Calculated properties

According to HSE06 on r²SCAN geometries, an O atom (bonded to 2 In, 1 Ga and 1 Zn; 3.23 Å from the defect) at an O vacancy (charge 0; the missing O was bonded to 1 Ga and 2 Zn; nearest metals Zn at 1.5 Å, Ga at 1.7 Å, Zn at 1.9 Å, Zn at 3.2 Å and Zn at 3.5 Å) in amorphous InGaZnO4 (cooled at 3 K/ps) (remark: such values missed their lab check; a learned potential made the glass) has an electric quadrupole coupling constant C_Q of the O-17 nucleus of 2.80 MHz.